DFT results

gallium(III) arsenide (GaAs)
functional: DFT-r2SCAN
highest phonon frequency ω_max: 287 cm⁻¹
ωLO,max at Γ: 287 cm⁻¹
arithmetic mean of the phonon frequencies: 182 cm⁻¹
Debye temperature from the mean phonon frequency: 349 K
largest gap in the phonon spectrum: 0 cm⁻¹
ZPVE: 33.8 meV atom⁻¹
observed: zone-centre LO phonon 293 cm⁻¹, Debye temperature 344 K (zincblende, 300 K)

monoclinic Ba₂VO₄ in No. 14
functional: r2SCAN+U
highest phonon frequency ω_max: 788 cm⁻¹
ωLO,max at Γ: 788 cm⁻¹
arithmetic mean of the phonon frequencies: 276 cm⁻¹
Debye temperature from the mean phonon frequency: 529 K
largest gap in the phonon spectrum: 215 cm⁻¹
ZPVE: 51.3 meV atom⁻¹

monoclinic SrBiCuSe₃ in No. 11
functional: r2SCAN+rVV10
highest phonon frequency ω_max: 195 cm⁻¹
ωLO,max at Γ: 195 cm⁻¹
arithmetic mean of the phonon frequencies: 110 cm⁻¹
Debye temperature from the mean phonon frequency: 211 K
largest gap in the phonon spectrum: 0 cm⁻¹
ZPVE: 20.5 meV atom⁻¹

cubic Hg₃S₂F₂ in No. 199
functional: DFT-r2SCAN
highest phonon frequency ω_max: 338 cm⁻¹
ωLO,max at Γ: 331 cm⁻¹
arithmetic mean of the phonon frequencies: 149 cm⁻¹
Debye temperature from the mean phonon frequency: 286 K
largest gap in the phonon spectrum: 65 cm⁻¹
ZPVE: 27.7 meV atom⁻¹

monoclinic K₃CeY₂Se₆ in No. 12
functional: r2SCAN+rVV10
highest phonon frequency ω_max: 222 cm⁻¹
ωLO,max at Γ: 221 cm⁻¹
arithmetic mean of the phonon frequencies: 128 cm⁻¹
Debye temperature from the mean phonon frequency: 245 K
largest gap in the phonon spectrum: 0 cm⁻¹
ZPVE: 23.8 meV atom⁻¹

orthorhombic Ba(SCN)Cl·H₂O in No. 62
functional: r2SCAN+rVV10
highest phonon frequency ω_max: 3661 cm⁻¹
ωLO,max at Γ: 3656 cm⁻¹
arithmetic mean of the phonon frequencies: 665 cm⁻¹
Debye temperature from the mean phonon frequency: 1276 K
largest gap in the phonon spectrum: 1443 cm⁻¹
ZPVE: 123.7 meV atom⁻¹

monoclinic Cu₂CdSnTeSe₃ in No. 8
functional: r2SCAN+rVV10
remark: may be too low, without LO-TO splitting
highest phonon frequency ω_max: 232 cm⁻¹

monoclinic Ba₂Ni₃O₈ in No. 12
functional: r2SCAN+U
highest phonon frequency ω_max: 690 cm⁻¹
ωLO,max at Γ: 689 cm⁻¹
arithmetic mean of the phonon frequencies: 372 cm⁻¹
Debye temperature from the mean phonon frequency: 714 K
largest gap in the phonon spectrum: 11 cm⁻¹
ZPVE: 69.2 meV atom⁻¹